formula, symmetry, system, theory, remark, mean electron mass [electron masses]
KAu2P, #122, "(001) biaxial strain, ε = +0.75%", TPSS, doubtful, 0.15
MgVSe2, #12, -, r2SCAN, -, 0.99
AgYIn2I6, R3, -, PBEsol, -, 0.49
ordered Sr0.5Ca0.5Y2O4, #216, "(001) biaxial strain, ε = -1.6%", r2SCAN, -, 0.47
B6NP5, #25, "(001) biaxial strain, ε = -1.5%", GFN1-xTB (tight binding), doubtful, 0.61
C5H6N2O5, #2, "(001) biaxial strain, ε = +1.2%", HSE06+D3(BJ), -, 7.13
KAgO2, #47, "(001) biaxial strain, ε = -3%", r2SCAN, -, 0.74
RbAgSiBr6, #149, -, r2SCAN, -, 0.81
ordered Cd0.5Hg0.25Zn0.25S, #6, "(001) biaxial strain, ε = -1.5%", LDA, -, 0.11
alpha-CsPbBr3, -, -, HSE06, -, 0.22
ordered Mg0.2Cd0.8S0.2Se0.8, #160, -, r2SCAN, -, 0.13
Ba3ZrTi2O9, #38, -, r2SCAN-L, doubtful: the result may have an error that comes from the set-up or the analysis, 0.73
Bi3O4Br, #123, -, vdW-DF3-opt2, -, 0.25
Mg2WO5, #63, -, r2SCAN, -, 1.33
CdBi2S4, #166, [1-100] axis strained uniaxially by +0.75%, PBEsol+D3(BJ), -, 0.17
Cs6OSe2, #164, using the Rb6OSe2 cell parameters, PBEsol, -, 0.51
Au2Al2SeS3, C2, on the lattice of Ag2Al2SeS3, HSE06, -, 0.33
Bi2Si2O7, C2/m, +0.5% biaxial strain in the (001) plane, PBEsol, -, 0.74
C6Cl4S4, #14, [001] axis strained uniaxially by -1.2%, rVV10, -, 1.59
NaPb4Ta3O12, Im-3m, on the lattice of NaBa4Ta3O12, r2SCAN, -, 0.29
ordered In0.8Al0.2P0.8Sb0.2, #44, at 2 gigapascals, LDA, -, 0.06
C7H5NO5, #2, -, r2SCAN+D3(BJ), -, 3.50
ordered Cd0.5Zn0.5Se0.75Te0.25, #5, "(001) biaxial strain, ε = -1%", mBEEF, -, 0.12
KTlZn2As2, #164, using the KTlZn2P2 cell parameters, r2SCAN, -, 0.32
LaLiCdAs2, #156, "(0001) biaxial strain, ε = +0.75%", LDA, doubtful: the result may owe much to the strain of another method's geometry, 0.15
Zn3STe2, #156, -, GAM, -, 0.12
InGaAl5Sb7, #160, -, mTASK, -, 0.11
NaHgSe, #12, [001] axis strained uniaxially by +1%, PBEsol, doubtful, 0.21
BaSrScNbO6, #146, -, SOGGA, -, 0.66
ScB2YN4, #25, -, r2SCAN, -, 0.55
PbMgS2, #156, at 8 gigapascals, AM05, -, 0.46
palmierite-type Ba3Nb2O8, -, -, WC, -, 0.43